r2SCAN meta-GGA gives the extrinsic stacking fault (ESF) on (111) in platinum (Fm-3m) (remark: not checked against measurements) a planar fault energy of 338 mJ/m² and an unrelaxed fault energy of 355 mJ/m².